First-principles data

We ran r²SCAN on trigonal Co5Ir2Pt3 [P3m1] and found that its V/N is 13 Å^3/atom.